Computed values

crystal  theory  remark  log10 of the high-pressure-limit rate constant (cm³ molecule⁻¹ s⁻¹) at 100 °C  log10 of the high-pressure-limit rate constant (cm³ molecule⁻¹ s⁻¹) at 200 °C  log10 of the high-pressure-limit rate constant (cm³ molecule⁻¹ s⁻¹) at 300 °C  log10 of the high-pressure-limit rate constant (cm³ molecule⁻¹ s⁻¹) at 400 °C
gas-phase silylation WH2Cp2 + Si2Cl6 → WH(SiCl3)Cp2 + SiHCl3  transition-state theory with Eckart tunneling on PBE0-D3(BJ)//ωB97X-D3(BJ)  not checked against measurements; part of the path wasn't followed, so the barrier may be higher  -25.2  -23.3  -22.0  -21.1
homogeneous gas-phase protolytic reaction between WO$_{2}$(CH$_{3}$O)Cl and CH$_{3}$OH producing WO$_{2}$(CH$_{3}$O)$_{2}$ and HCl  transition-state theory with Eckart tunneling on r²SCAN-D4//ωB97X-D3(BJ)  the same calculation in ωB97M-V missed its lab check on rates  -16.4  -16.1  -15.8  -15.6